First-principles data

Q: What does PBEsol give for monoclinic CoSb2 (P21/c)?
A: The shortest interatomic distance involving Co is 2.479 Å.